Crystal  Symmetry  System  Method  Remark  Result
α-Al2O3(0001) slab with a fluorinated surface holding 15.3 F per nm²  -  ligand transfer F* + Ga(NMe2)3 → NMe2* + GaF(NMe2)2, which hands NMe2 to a top Al atom (originally bonded to 3 O and 3 F), periodic surface cell, 1.37 nm² in area  r²SCAN+rVV10  not checked against measurements; a surface atom is also pulled from its site; the product has a lower form  energy of reaction between the separated reactants and the separated products 2.82 eV
NiSi2  Fm-3m, #225  solute Au atoms, chemical potentials bounded by the elemental phases or spontaneous vacancy formation, competing compounds not considered  optB86b-vdW on r²SCAN geometries  not checked against measurements  activation energy for interstitial diffusion at equilibrium under Ni-rich conditions, referenced to the most stable site 5.30 eV; activation energy for interstitial diffusion at equilibrium under Si-rich conditions, referenced to the most stable site 4.81 eV
clean (111) surface of rhodium  -  band of the antisymmetric N-H stretch of NH2 bonded to N and Rh (one mode per cell) at the reacting site after the step N2H4 → NHNH2* + H* (N2H4 dissociates at a bond to H), computational cell 1.0 nm² in area  r²SCAN+rVV10  not checked against measurements; the product may have lower forms  integrated IR absorption intensity per cell, polarised along the surface normal 0.0 km/mol
4H-SiC  P63mc, #186  vanadium-on-silicon substitution, ground-state configuration in each charge state  r²SCAN  not checked against measurements  charge-state +1 relaxation volume, Fermi level pinned to the valence band edge 2.2 Å^3; charge-state +1 relaxation volume, Fermi level pinned to the conduction band edge 2.6 Å^3; strain derivative of the defect formation energy, dE_f/dε, for biaxial tension in the (001) plane, q = +1, EF at the VBM -100 meV/%; strain derivative of the defect formation energy under uniaxial tension along [100], charge state +1, Fermi level at the VBM -40 meV/%
solid TiZr(C5H11NO2)3(C3H7O)2 (C5H11NO2 has SMILES CN(CC[O-])CC[O-], C3H7O has SMILES CCC[O-])  -  ordered model of a disordered molecular solid, C2/c symmetry, primitive-cell Z = 4  rev-vdW-DF2  -  average Ti-O bond distance 1.943 Å; average Zr-O bond distance 2.114 Å; average Ti-N bond distance 2.366 Å; average Zr-N bond distance 2.440 Å; mean bridged Ti-Zr distance 3.460 Å; min. intermol. O-H dist. 2.21 Å
a single Pd adatom on diamond(111), with one H on each top C atom  -  -  HSE06+D3(BJ)//r²SCAN+rVV10  the same calculation in r2SCAN+rVV10 missed its lab check on metal adatoms; D3's coefficients switch near this geometry  adatom adsorption energy, E_ads = E(slab+atom) − E(slab) − E(atom) -0.919 eV
La-on-Si substitutional defect near the amorphous La2O3/amorphous SiO2 heterointerface  -  6.1 Å from interface 1 in a-SiO2, coordinated by 4 O  r²SCAN  one site in one model; shallow levels aren't counted  stable charge state across the a-La2O3 band gap -1 e
O vacancy near the interface between amorphous HfO2 and monolayer MoS2, HfO2 on top  -  4.3 Å from interface 2 in a-HfO2, coordinated by 4 Hf  HSE06+D3(BJ)  one site in one model; one charge is only metastable; includes a wider rearrangement of the stack; not converged with the cell's size; a lower structure may be missing; this method missed its lab check  E(+2/+1) − Ev, 1L-MoS2 3.43 eV; depth of the (+2/+1) trap level below the conduction band edge of monolayer MoS2 -1.31 eV; ε(+2/+1) − E_VBM, a-HfO2 4.32 eV; conduction band minimum of amorphous HfO2 minus the (+2/+1) charge transition level 1.24 eV